{"formula": "Ca3Ga5", "sg": "Cmcm", "case": "r2SCAN structure, axes a < b < c", "xc": "LAK + Boltzmann transport with a constant relaxation time", "remark": "the same calculation in r2SCAN missed its lab check on Hall coefficients for a constant mean free path; so anisotropic that a polycrystal's value can lie far from the mean", "low-field ordinary Hall constant at 295 K for a field applied along the a direction (positive if hole-like) [×10⁻¹⁰ m³/C]": -4.14, "normal Hall coefficient at 295 K (low field along b, negative for n-type conduction) [×10⁻¹⁰ m³/C]": 7.08, "low-field ordinary Hall coefficient RH at 295 K for B ∥ c [×10⁻¹⁰ m³/C]": 11.0, "295 K ordinary Hall coeff. (low field, avg. over directions, − for electrons, + for holes) [×10⁻¹⁰ m³/C]": 4.64}
{"formula": "wurtzite Al0.67Sc0.33N with La on 8.33% of the cation sites", "case": "(0001) film at -1% biaxial strain, one quasi-random Al28Sc16La4N48 cell", "xc": "r2SCAN+rVV10", "average effective coordination number of Al": 4.0, "d_mean(Al), bond length [Å]": 1.911, "average effective coordination number of Sc": 4.0, "d_mean(Sc), bond length [Å]": 2.087, "average effective coordination number of La": 4.0, "d_mean(La), bond length [Å]": 2.330}
{"formula": "Cu (111), bare", "case": "reaction [C4H9O3P]H* + RuO4 → [C4H9O3P]RuO3(OH)* at a full inhibitor layer of butylphosphonic acid (bound by BuPO3H2 → PC4H10O3* + ½ H2; 5.4 per nm²), less one molecule per cell,, 1.48 nm² surface unit cell, gas-phase pressure of 10 Pa", "xc": "transition-state theory on r2SCAN+rVV10", "remark": "not checked against measurements; from a constrained structure, not a true saddle; its electronic state is in doubt; the adsorbed precursor is ionized, so this holds only at about one per cell; the rate leaves out the wait in a deeper state, so may be far too fast; the reference layer relaxed to a lower form; the top may be a constrained point on the way into the layer; with estimated vibrations", "log₁₀ of the net reaction rate per surface site (s⁻¹) at 150 °C, side reactions ignored": 3.7, "log₁₀ of the net reaction rate per surface site (s⁻¹) at 250 °C, side reactions ignored": 3.2, "log₁₀ of the net reaction rate per surface site (s⁻¹) at 350 °C, side reactions ignored": 2.8}
{"formula": "amorphous In-Zn mixed oxide with a molar In-to-Zn ratio of 1:5", "case": "O atom (bonded to 1 In and 3 Zn; 2.78 Å from the defect) at an O vacancy holding two H (charge 0; as two H on metals; the missing O was bonded to 1 In and 3 Zn; nearest metals Zn at 2.0 Å, Zn at 2.1 Å, In at 2.4 Å, Zn at 2.6 Å and Zn at 2.6 Å)", "xc": "LAK on r2SCAN geometries", "remark": "such values missed their lab check; a learned potential made the glass", "¹⁷O quadrupole coupling constant (C_Q) [MHz]": 3.04}